First-principles data

| compound | case | functional | remark | (0/-2) charge transition level above the VBM of amorphous Si3N4 [eV] | (0/-2) charge transition level below the CBM of amorphous Si3N4 [eV] | (0/-2) charge transition level above the VBM of amorphous SiO2 [eV] | (0/-2) charge transition level below the CBM of amorphous SiO2 [eV] |
|---|---|---|---|---|---|---|---|
| near-interfacial O_i defect in a SiO2/Si3N4 stack | 5.8 Å into the amorphous SiO2 from interface 1, bonded to 1 O + 1 Si at charge 0, bonded to 2 Si at charge -2 | HSE | one site in one model; the defect moves or rebonds away from this site; its depth differs with its charge; this method missed its lab check | 0.39 | 4.05 | 2.78 | 4.69 |